Calculated properties

an isolated pair of neutral Rb and Ru atoms, lowest electronic state found, classical scattering by the repulsive part of the potential, Rb striking Ru at rest, by laboratory energy
functional: scalar-relativistic r2SCAN
remark: not checked against measurements
nuclear stopping cross-section Sn(E) at E = 185 eV: 428 eV Å²
nuclear stopping cross-section Sn(E) at E = 554 eV: 830 eV Å²
nuclear stopping cross-section Sn(E) at E = 1846 eV: 1540 eV Å²
nuclear stopping cross-section Sn(E) at E = 5537 eV: 2400 eV Å²

amorphous InGaZnO4 of low density (5.53 g/cm³), O atom (bonded to 3 Ga; 2.59 Å from the defect) at an O vacancy holding two H (charge +2; as one H on metal and a hydroxyl; the missing O was bonded to 1 In, 1 Ga and 1 Zn; nearest metals Zn at 1.9 Å, In at 2.1 Å, Ga at 2.7 Å, Zn at 3.4 Å and Zn at 3.4 Å)
functional: LAK on r2SCAN geometries
remark: such values missed their lab check; a learned potential made the glass
C_Q(¹⁷O): -3.21 MHz

gaseous AsO2(OH)⁻, doublet, anion of: hydroxodioxoarsenic
functional: ωB97X-D3(BJ)
shortest center-to-ligand As-O distance: 1.656 Å
longest As(center)–O(ligand) distance: 1.833 Å
smallest ∠(O–As–O): 102 deg
maximum bond angle θ(O-As-O): 122 deg

reaction Al(CH3)3I* → Al(CH3)2I* + CH3* on Al-terminated γ-TiAl(110)
functional: harmonic transition-state theory on r2SCAN+rVV10//rev-vdW-DF2
remark: the same calculation in rev-vdW-DF2 missed its lab check on barriers; only an estimate, as no saddle converged; the slab's lower magnetic state isn't used; a reactant or product has no intact minimum; further bonds break past the saddle
decadic logarithm of the forward rate coefficient in s⁻¹ at 200 °C: 7.7
decadic logarithm of the forward rate coefficient in s⁻¹ at 300 °C: 8.7
decadic logarithm of the forward rate coefficient in s⁻¹ at 400 °C: 9.3

single F dopant replacing a host atom 2.1 Å under the Cu(111) surface
functional: r2SCAN+rVV10 on rescaled rev-vdW-DF2 geometries
remark: the same calculation in rev-vdW-DF2 missed its lab check on pure metals
F-for-Cu substitutional energy with μ(F) = E(HF, gas) − ½E(H2, gas) and μ(Cu) = E(solid Cu) per atom: 1.72 eV
energy of the impurity at this site relative to the same kind of site 4.1 Å deep (negative means more stable here): -0.13 eV

ruthenium metal (P63/mmc), atomic H_ads on the (0001) face, H coordinated to 1 edge Ru and 2 terrace Ru in an fcc site at the A step (close-packed, square microfacet) of the unreconstructed stepped (01-19) surface, 10.5 Å mean terrace width, A/B steps alternating, 1 H every 8.1 Å along the step
functional: PBEsol
height h above the ideal (unrelaxed) step edge: 1.04 Å
lateral distance from the unrelaxed step edge (positive towards the lower terrace): -1.55 Å
nearest H–Ru separation: 1.89 Å

H-covered Si(001)-2×1, strained by −1.5% in its plane, reaction H* + H* → H2(g) (recombinative desorption) with one atom from each of two neighbouring top atoms that aren't dimerised (SiH-H and SiH-H), 2.29 nm² cell
functional: RPBE//r2SCAN+rVV10
remark: not checked against measurements
ΔE_rxn (separated products): -0.14 eV
reaction energy to the adsorbed products, before desorption: -0.12 eV
ΔE_des of the gaseous product: -0.02 eV

the reaction Mo(CH2CHCH2)2* + O* → Mo(CH2CHCH2)* + CH2CH(CH2)O* on Mo(110)
functional: r2SCAN+rVV10//rev-vdW-DF2
remark: the same calculation in rev-vdW-DF2 missed its lab check; only an estimate, as no saddle converged
activation energy relative to the separately adsorbed reactants: 2.91 eV

the gas-phase reaction [InH2(OiPr)]2 → 2 InH2(OiPr)
functional: CCSD(T)//PBE0-D3(BJ)
remark: not checked against measurements
ΔH_diss at 298 K: 218.5 kJ mol⁻¹

diamond-cubic Ge (Fd-3m), Mn on Ge's site, in its lowest form at each charge
functional: r2SCAN
relaxation volume in charge state 0: 2.5 Å3
(dE_f/dε_∥)_min over orientations, (001) biaxial strain, tension positive, q = 0: -50 meV/%
(dE_f/dε_∥)_max over orientations, (001) biaxial strain, tension positive, q = 0: 3 meV/%
dE_f/dε for uniaxial stress ∥ [110] (ε > 0 in tension, q = 0, min. over orientations): -24 meV/%
rate of change of the formation energy with uniaxial-stress tensile strain along [110], q = 0, highest value over orientations: 1 meV/%

polar Pca2₁ ZrO2 containing Yb on 12.5% of cation sites together with compensating O-site vacancies on 3.12% of O sites, fully relaxed, one Zr28Yb4O62 SQS, uniform switching through the tetragonal P4_2/nmc structure
functional: r2SCAN
remark: the same calculation in r2SCAN+rVV10 missed its lab check; real films switch at far lower fields
intrinsic coercive field from the maximum slope of the switching path, forward: 6.0 MV/cm
backward-switching intrinsic Ec, from the steepest gradient of the energy–polarization path: 6.8 MV/cm

As dangling bond with mixed Al/Ga/In back bonds (one of each) near the As-terminated In0.5Ga0.5As(001)/Al2O3 interface, 1.0 Å into the In0.5Ga0.5As from interface 2, the lower As-terminated (001) face of In0.5Ga0.5As against Al2O3, total charge 0, reaction: As-H + H2O → As-OH + H2
functional: RPBE
remark: one path at one site in one model; an end point may not be fully relaxed; the end is hardly a minimum; not checked against measurements
final-state energy minus the summed energies of the separate neutral passivated site and gas-phase H2O molecule: 1.51 eV

amorphous Ta2O5 surface with an OH density of 4.7 nm⁻², Hf(NO3)4 adsorbed, lateral cell area: 1.27 nm²
functional: rev-vdW-DF2//r2SCAN+rVV10
remark: not checked against measurements; one patch of a glass that a learned potential made; the slab has a lower form
molecular E_ads, negative for exothermic adsorption: -2.03 eV

gaseous AlMe2(NHMe), name: dimethyl(methylamido)aluminium
functional: ωB97M-V//ωB97X-D3(BJ)
N(2p) character of the hole left by vertical ionisation: 78 %
H(1s) character of the hole left by vertical ionisation: 11 %
Al(3p) character of the hole left by vertical ionisation: 6 %
root-mean-square (RMS) radius of the orbital from which the electron is removed in vertical ionization: 1.4 Å

the aqueous cleavage of the Ga-N bond of Ga(OH)2(H2O)-NHGa(OH)2(H2O) (a cluster model of GaN) by two HF, 3 further explicit waters, etchant at 1 mol/L, its parts already together, a path on which the metal first binds the new group
functional: r2SCAN-D4/SMD//B3LYP-D4
remark: this method missed its lab check; includes the metal's uptake of water; the metal may hold too few waters; forms with a further bridge, which can be much lower, were left out
reactant-complex free energy at 25 °C, referenced to the free reactants: -34.7 kJ mol⁻¹
activation free energy ΔG‡ from the isolated reactants to TS1 at 25 °C (H transfer with formation of the Ga-F bond): -21.3 kJ mol⁻¹
ΔG for forming the first intermediate, with the bond unbroken and a new non-water ligand on the metal, from the separate reactants at 25 °C: -42.5 kJ mol⁻¹
Gibbs energy at 25 °C of the second transition state, where the gallium–fluorine bond forms, referenced to infinitely separated reactants: -16.2 kJ mol⁻¹
ΔG(separated reactants → Int2) at 25 °C, with the bond still intact and a new ligand other than water on the metal: -68.2 kJ mol⁻¹
Gibbs free energy of the product complex relative to the separated reactants at 25 °C: -79.5 kJ mol⁻¹

gas-phase electron-impact dissociative ionization MoO2H2 + e⁻ → MoO2H⁺ (rearranged) + H + 2e⁻
functional: PBE0-D3(BJ)//ωB97X-D3(BJ)
remark: not checked against measurements
thermodynamic energy threshold E_thr at 0 K: 10.82 eV